First-principles data

Formula; Symmetry; Case; Functional; Ionization potential [eV]
K2Ni3Se4; Fddd, orthorhombic; (001)-oriented surface, nonmagnetic calculation; r²SCAN+rVV10; 3.22
Rb2MgTe2; Ibam, orthorhombic; (010)-oriented surface; r²SCAN+rVV10; 3.93